Simulation summary

## CSn₇ (space group P4̄3m)
DFT (PBEsol) results
electronic density of states near the Fermi level (within about 0.4 eV): 0.380 states/eV per atom
ΔE_mix vs. Fd3̄m Sn and Fd3̄m C: 396.5 meV atom⁻¹

## In₂NiY₆ (space group P6̄2m), V_Y⁰ center (14-fold site), supercell size: 27 atoms
DFT (PBEsol) results
electronic density of states near the Fermi level (within about 0.4 eV): 1.213 states/eV per atom